First-principles data

[optB88-vdW//rev-vdW-DF2] the reaction Ir(C2H4)2(Cp)* → Ir(cyclo[CCHCHCHCH])(C2H4)2* + H* on Ir(100) (remark: the same calculation in rev-vdW-DF2 missed its lab check): activation barrier from the adsorbed reactant = 0.69 eV, energy of the transition state relative to the gas-phase reactant = -0.85 eV
[RPBE//rev-vdW-DF2] reaction AlH3(N(CH3)3)* → AlH3* + N(CH3)3* on Ru(0001) precovered with 1.3 hfac per nm², 1.59 nm² cell, hfac: hexafluoroacetylacetonate (remark: it may split as it lands): activation barrier from the adsorbed reactant = 2.03 eV
[r2SCAN+rVV10//rev-vdW-DF2] reaction CO* → C* + O* on Al/Cu-terminated θ-CuAl2(101) (remark: the same calculation in rev-vdW-DF2 missed its lab check): activation barrier from the adsorbed reactant = 0.58 eV, energy of the transition state relative to the gas-phase reactant = -0.17 eV
[r2SCAN+rVV10//rev-vdW-DF2] reaction CHOH* → HCO* + H* on Si-terminated ZrSi₂(021) (axes c < a < b) (remark: the same calculation in rev-vdW-DF2 missed its lab check): activation barrier from the adsorbed reactant = 0.61 eV
[RPBE//rev-vdW-DF2] the reaction MoO2I2* → MoO2I* + I* on Mo(321) precovered with 7.2 CO per nm², 1.11 nm² cell (remark: the layer rearranges into a higher form than its reference, and a lower one may exist; it may split as it lands; the saddle has no imaginary mode on a rigid slab; the surface itself rearranges): activation barrier from the adsorbed reactant = 0.15 eV
[RPBE//rev-vdW-DF2] the reaction CoH(PF3)3* → CoH(PF3)2* + PF3* on Co/Si-terminated CoSi2(110): activation barrier from the adsorbed reactant = 0.65 eV
[r2SCAN+rVV10//rev-vdW-DF2] the reaction Al(CH3)* → Al* + CH3* on Al/Cu-terminated η2-CuAl(001) (axes b < c < a) (remark: the same calculation in rev-vdW-DF2 missed its lab check): activation barrier from the adsorbed reactant = 0.43 eV
[RPBE//rev-vdW-DF2] the reaction RhCl(PF3)2* → RhCl(PF3)* + PF3* on Rh(111) precovered with 11.4 Al per nm², 1.57 nm² cell (remark: the surface itself rearranges; the layer rearranges into a lower form than its reference; an adsorbed state may be short-lived; it may split as it lands; counts from the reactant's rearranged layer; the top may be too high, as its layer is in a higher form than the reactant's; the search may have missed a lower arrangement of the layer): activation barrier from the adsorbed reactant = 1.09 eV